DFT results

GGA-PBEsol run on 4H-SiC (P63mc), Re on C's site, 4H polytype, quasi-cubic (k) C site, charge +1, 2 unpaired electrons, Re relaxed off the site (remark: from a small supercell, whose images affect the defect strongly) finished: distance r(Re–Si) to the 4th nearest Si (counting atoms neighbouring Re or its site before relaxation) = 2.62 Å, radial force constant for the 4th shortest Re–Si contact (counting Si atoms neighbouring Re or its unrelaxed site) = 2.0 eV/Å²